r²SCAN run on Ge23Se (space group P1), two solute atoms far from each other (remark: doubtful: the cells may differ in a second way, such as a distortion that only some of them made, so their differences needn't come from the stated change) finished: pair interaction energy (negative = attractive) = -0.505 eV
rev-vdW-DF2 run on Ta4GeS7 (space group R3m), two solute atoms far from each other (remark: doubtful: it includes the strain energy of another functional's geometry) finished: pair interaction energy (negative = attractive) = -0.536 eV
MACE-MPA-0 (machine-learned potential) run on Hf3Nb6Al5Hg (space group Pmc21), far pair finished: pair interaction energy (negative = attractive) = -0.038 eV
LDA run on La26As13Te11Br2 (space group P1), two solute atoms far from each other (remark: doubtful: it includes the strain energy of another functional's geometry) finished: pair interaction energy (negative = attractive) = 0.020 eV